DFT results

Compound; Symmetry; System; experiment; Functional; Remark; Result
single gas-phase pair of neutral Mn and Rb atoms; -; lowest electronic state found, relative to the separated-atom limit; -; scalar-relativistic MP2; "not checked against measurements; less sure, as one determinant describes the pair poorly"; "interaction energy (1.5 Å apart) 15.14 eV; interaction energy (1.6 Å apart) 10.53 eV; interaction energy (2 Å apart) 4.405 eV; interaction energy (2.2 Å apart) 2.747 eV; interaction energy (2.4 Å apart) 2.177 eV"
SiCl4 adsorbed on monolayer WS2 (freestanding); -; 0.72 intact molecules per nm²; -; HSE06-D3//r2SCAN+rVV10; not checked against measurements; adsorption energy (negative if bound) -0.65 eV
theta-aluminum oxide; -; pair made of N at the O position and F at the O position (N_O–F_O), lowest-energy configuration for each charge state; -; DD-r2SCAN; not checked against measurements; "transition level above valence band (0/-2) 7.84 eV; pressure coefficient of the transition level's height above the valence band (0/-2) 16 meV/GPa; pressure coefficient of the transition level's depth below the conduction band (0/-2) 29 meV/GPa"
hexagonal beryllium(01-12); P6_3/mmc; 15.8 Å thick slab, cleaved between atomic planes separated by 0.44 Å, reconstructed in a 2.26 Å × 10.60 Å surface cell; Be (hcp, P63/mmc): work function 4.98 eV; r²SCAN; -; work function 4.83 eV
pristine Mo(110); -; reaction Mo(C6H6)2 → C12H11Mo* + H* (by C-H scission), 10 Pa gas pressure, 1.12 nm² cell; -; transition-state theory on r2SCAN+rVV10; "this method missed its lab check on sticking probabilities; a structure isn't fully relaxed; assumes that the H is carried off; crowded by its periodic images; the adsorbed molecule has a nearly broken bond"; "log10 of the net rate per site in s⁻¹, ignoring competing reactions (150 °C) 0.5; log10 of the net rate per site in s⁻¹, ignoring competing reactions (250 °C) 2.9; log10 of the net rate per site in s⁻¹, ignoring competing reactions (350 °C) 4.0; log10 of the net rate per site in s⁻¹, ignoring competing reactions (450 °C) 4.1"
gaseous SbI3⁻; -; doublet, anion of: antimony triiodide; -; ωB97X-D3(BJ); -; "harmonic wavenumber (mode 1 of 6 in ascending order) 13 cm-1; harmonic wavenumber (mode 2 of 6 in ascending order) 43 cm-1; harmonic wavenumber (mode 3 of 6 in ascending order) 60 cm-1; harmonic wavenumber (mode 4 of 6 in ascending order) 117 cm-1; harmonic wavenumber (mode 5 of 6 in ascending order) 140 cm-1; harmonic wavenumber (mode 6 of 6 in ascending order) 213 cm-1"
aminated m-HfO2(001) with 3.8 bridging NH2 and 3.8 bridging OH per nm²; -; etch step *Hf + *NH2 + HI(g) → *Hf-I + NH3(g) (HI turning NH2 into NH3), 1.06 nm² surface cell; -; r2SCAN+rVV10; "not checked against measurements; a better way to the gas may need less; the surface is metastable, as it has a lower form"; desorption energy of the gaseous product 1.23 eV
cubic tungsten; Im-3m; under (110)[1-10] shear, all other stress components relaxed; -; r²SCAN; -; "strain energy (at 1.4% shear strain) 1.8 meV/atom; strain energy (at 3.5% shear strain) 11.0 meV/atom; strain energy (at 7% shear strain) 42.5 meV/atom; strain energy (at 10.5% shear strain) 92.3 meV/atom; strain energy (at 14% shear strain) 157.0 meV/atom; strain energy (at 15.8% shear strain) 192.7 meV/atom"
an adlayer of CN on Ni/Si-terminated NiSi(010) (axes b < a < c); -; 1.16 nm² cell; -; optB88-vdW//rev-vdW-DF2; not checked against measurements; "mean formation energy per adsorbate (0.9 per nm², against CH4(g), NH3(g) and H2(g)) 1.97 eV; mean formation energy per adsorbate (5.2 per nm², against CH4(g), NH3(g) and H2(g)) 2.03 eV; mean formation energy per adsorbate (6.9 per nm², against CH4(g), NH3(g) and H2(g)) 2.19 eV; mean formation energy per adsorbate (7.8 per nm², against CH4(g), NH3(g) and H2(g)) 2.34 eV"
amorphous In-Ga-Zn oxide (In:Ga:Zn = 1:3:2); -; "Ga atom (bonded to 4 O; 3.69 Å from the defect) at interstitial H (charge -1; as H on metal; nearest metals Zn at 1.6 Å, In at 2.1 Å, Ga at 2.4 Å, Ga at 3.1 Å and Ga at 3.2 Å)"; -; r²SCAN; "not checked against measurements; a learned potential made the glass; usually not the lowest form at this charge; includes a lasting rearrangement of the glass; without the cell's charged background, about 0.2 eV higher per unit of positive charge; with the core hole its sign may differ"; "initial-state Ga 1s binding-energy shift (relative to its element's mean in the defect-free film) 0.10 eV; initial-state Ga 1s binding-energy shift (relative to the same atom without the defect) -0.60 eV"
diamond cubic Si; Fd-3m; Al on Si's site next to Au on Si's site, charge -1, spin 1/2, about Cs symmetry, nucleus: Si with 4 Si at 2.35 to 2.37 Å, 2.36 Å from the atom with the most spin, mean of 2 alike; -; DD-PBE0 on HSE06 geometries; the isotropic part lacks core polarization; "isotropic ²⁹Si hyperfine coupling a -13.4 MHz; axial ²⁹Si hyperfine coupling b (A∥ = a + 2b) -3.69 MHz"
SnO2(110) (rutile, clean surface); -; "Cl atom (in Cl3Hf; bonded to Hf) of the adsorbed product of the step HfCl4 → HfCl3* + Cl*, 0.78 nm⁻² coverage"; -; r2SCAN on r2SCAN+rVV10 geometries; the product may have lower forms; "Bader charge of Cl (ground state) -0.58 e; Bader charge of Cl (with the core hole, counting its charge) 0.13 e; adsorbate's gain of Bader electrons with the core hole (which overstates the charge transfer) 0.29"
Ag adatom on Pd(100); -; -; -; PBEsol; the same calculation in r2SCAN+rVV10 missed its lab check on metal adatoms; adsorption energy from the free atom (negative if bound) -3.066 eV
Pt in place of one Si atom 0.5 Å below the Si-terminated tetragonal WSi2(112) surface; -; -; -; RPBE on rescaled rev-vdW-DF2 geometries; the same calculation in rev-vdW-DF2 missed its lab check on pure metals; "substitution energy (Pt taken from solid Pt, Si returned to solid Si) -0.64 eV; segregation energy (from the like site 4.4 Å deep, negative if this site is favored) -2.49 eV"
Hf replacing Ga, plus added H, near the interface of an amorphous HfO2 layer on amorphous InGa3Zn2O8; -; within non-crystalline InGa3Zn2O8, 2.8 Å from interface no. 1; -; r²SCAN; "one site in one model; this method missed its lab check"; "O-H bond length (charge state +2) 1.002 Å; harmonic O-H stretch wavenumber (charge state +2) 2961 cm-1; anharmonic O-H stretch wavenumber (charge state +2) 2533 cm-1; harmonic O-D stretch wavenumber (charge state +2) 2156 cm-1; anharmonic O-D stretch wavenumber (charge state +2) 1935 cm-1"
P21/c Hf0.5Zr0.5O2 co-doped with 6.25% La and 6.25% Al on the cation sublattice, charge-compensated by vacancies on 3.12% of O sites; -; cell and ions relaxed to zero stress, single Hf14Zr14La2Al2O62 SQS cell; -; r2SCAN+rVV10; -; "effective coordination number of Al 4.6; mean bond length of Al 1.894 Å; effective coordination number of O 3.2; mean bond length of O 2.118 Å"